EAM (force field) run on Ni4Pt5Cu (P4/mmm) finished: volume = 12.6 Å³/atom